compound & symmetry & case & method & DOS near EF (about ±0.4 eV) [states/eV per atom] \\
\hline
6R-CaSi2 & R-3m & Na substituting for Ca, 1 in 8 & OFR2 & 0.133 \\